Crystal; Space group; Functional; Remark; Result; experimental value
Br2Ca3IP; P4/mmm, No. 123; rMS-RPBEl; -; hole eff. mass (directional harmonic avg.) 0.480 m_0; -
BaO8Ta2Ti; P-3m1, No. 164; r²SCAN; -; hole eff. mass (directional harmonic avg.) 2.651 m_0; -
MgZn2F6; P-31m; WC; -; hole eff. mass (directional harmonic avg.) 2.151 m_0; -
Br6Cs2Th; P-3m1, No. 164; MGGAC; doubtful; hole eff. mass (directional harmonic avg.) 1.703 m_0; -
CaF4Rb2; I4/mmm, No. 139; LDA; doubtful; hole eff. mass (directional harmonic avg.) 4.790 m_0; -
InGa2AlSb3As; Amm2; r²SCAN; doubtful: the gap is so narrow that the bands may be inverted; hole eff. mass (directional harmonic avg.) 0.076 m_0; -
I3Li2Tl; P-4m2, No. 115; TASK; doubtful; hole eff. mass (directional harmonic avg.) 1.291 m_0; -
Ga2Se5; I4/m, No. 87; r²SCAN; doubtful; hole eff. mass (directional harmonic avg.) 0.660 m_0; -
AuBiO2; C2/m; r²SCAN; doubtful; hole eff. mass (directional harmonic avg.) 1.571 m_0; -
CaMg2NAs; P4/mmm; r²SCAN; -; "hole eff. mass (directional harmonic avg.) 0.172 m_0; median optical transition energy 3.811 eV"; -
AtKO3; R3c, No. 161; TASK; -; hole eff. mass (directional harmonic avg.) 0.383 m_0; -
Ba3O9PbZr2; P-3m1, No. 164; LAK; doubtful; hole eff. mass (directional harmonic avg.) 1.287 m_0; -
MgPb2S2Se; Immm, No. 71; LAK; -; hole eff. mass (directional harmonic avg.) 0.291 m_0; -
S2SnSr; Pm, No. 6; r²SCAN; doubtful: the gap is so narrow that the bands may be inverted; hole eff. mass (directional harmonic avg.) 0.093 m_0; -
GaLaSe2; Pmc2_1, No. 26; HISS; -; "hole eff. mass (directional harmonic avg.) 0.338 m_0; G_VRH 40.65 GPa; VRH-averaged elastic modulus E 101.0 GPa; ν_H 0.242; longitudinal wave velocity of the polycrystalline aggregate 4.409 km s⁻¹; polycrystalline transverse sound velocity 2.572 km s⁻¹"; -
AgCuSiTe4Zn; I-4, No. 82; r²SCAN; -; hole eff. mass (directional harmonic avg.) 0.180 m_0; -
In2Al3As3Sb2; Imm2; GGA-PBEsol; -; "hole eff. mass (directional harmonic avg.) 0.100 m_0; G_VRH 28.78 GPa; VRH-averaged elastic modulus E 74.02 GPa; ν_H 0.286; H_V (empirical estimate) 4.345 GPa"; -
Be2Bi3SbSi2; C2, No. 5; HISS+SOC; -; "hole eff. mass (directional harmonic avg.) 0.107 m_0; formation energy referenced to the I-42d phases of BeSiSb2 and BeSiBi2 1.544 meV per atom"; -
In4SSb4Zn; R3m, No. 160; HSE; doubtful: the gap is so narrow that the bands may be inverted; hole eff. mass (directional harmonic avg.) 0.070 m_0; -
ordered Ba0.25Sr0.25Ca0.5O; Cmmm, No. 65; GGA-PBEsol; -; "hole eff. mass (directional harmonic avg.) 1.014 m_0; G_VRH 55.47 GPa; VRH-averaged elastic modulus E 139.5 GPa; highest Γ-point phonon frequency of the simulation cell 485.5 cm^-1; ν_H 0.257; longitudinal wave velocity of the polycrystalline aggregate 6.024 km s⁻¹"; -
CsS2Sc; P-3m1, No. 164; GGA-PBEsol; -; "hole eff. mass (directional harmonic avg.) 0.477 m_0; G_VRH 28.66 GPa; VRH-averaged elastic modulus E 72.22 GPa; elastic constant C11 88.88 GPa; elastic constant C12 28.77 GPa"; -
CsLi2LaI6; R3; GGA-PBEsol; doubtful; hole eff. mass (directional harmonic avg.) 1.300 m_0; -
HgPb2S5Sn2; Cm, No. 8; r2SCAN+rVV10; doubtful; hole eff. mass (directional harmonic avg.) 0.621 m_0; -
Au2Cu2S4Ti; I-42m, No. 121; v2-sregTM; -; hole eff. mass (directional harmonic avg.) 1.013 m_0; -
CaZn3Te4; P-4m2; mBJ; -; hole eff. mass (directional harmonic avg.) 0.779 m_0; -
BaInLiSb2; I-4m2, No. 119; r²SCAN; -; hole eff. mass (directional harmonic avg.) 0.086 m_0; -
ordered In0.6Al0.4P0.8As0.2; Imm2, No. 44; HLE16; -; hole eff. mass (directional harmonic avg.) 0.321 m_0; -
CsAlC2O6; R-3; r2SCAN-L; doubtful; hole eff. mass (directional harmonic avg.) 4.243 m_0; -
HfPt2Se8Sn; P2/m, No. 10; TASK; -; hole eff. mass (directional harmonic avg.) 0.559 m_0; -
SrCO3; R3m; GGA-PBEsol; -; "hole eff. mass (directional harmonic avg.) 1.793 m_0; G_VRH 31.61 GPa; VRH-averaged elastic modulus E 79.80 GPa; elastic constant C11 151.7 GPa; elastic constant C12 46.72 GPa"; SrCO3 (strontianite (aragonite type), Pnma): shear modulus = 32 GPa (single crystal, 298 K, from single-crystal stiffnesses, Brillouin spectroscopy)
AuCuRb2Te2; C2/m, No. 12; GGA-PBEsol; -; "hole eff. mass (directional harmonic avg.) 0.325 m_0; G_VRH 4.12 GPa; VRH-averaged elastic modulus E 11.23 GPa; ν_H 0.362; longitudinal wave velocity of the polycrystalline aggregate 1.948 km s⁻¹"; -
MgHg2ZnTe4; R3m; LDA; -; hole eff. mass (directional harmonic avg.) 0.087 m_0; -